{"formula": "NbRu5 (100)", "sg": "Cmmm", "case": "7.6 Å film", "xc": "DFT (r2SCAN)", "mean nearest-neighbor separation [Å]": 2.572, "extent of the slab's atomic coordinates along the surface normal [Å]": 5.668, "shortest interatomic distance d_min [Å]": 2.538}
{"formula": "Ni2AuCuSn4 (10-10)", "sg": "P-3m1", "case": "3.5 Å film", "xc": "DFT (r2SCAN)", "mean nearest-neighbor separation [Å]": 2.547, "extent of the slab's atomic coordinates along the surface normal [Å]": 2.201, "shortest interatomic distance d_min [Å]": 2.514}